Within rev-vdW-DF2, C₉H₅N (P1̄) (remark: doubtful: it includes the strain energy of another functional's geometry) is found to have a formation energy from the elements of 0.3 eV atom⁻¹. indium zinc vanadium fluoride (InZnVF₆) (P312) (ferromagnetically ordered) was studied in TM (remark: doubtful: it includes the strain energy of another functional's geometry), where its formation energy from the elements equals -2.4 eV atom⁻¹.